Computed values

fergusonite NbYO4
functional: WC
remark: doubtful: it includes the strain energy of another functional's geometry
total-energy difference E − E_P2/c: -0.28 meV atom⁻¹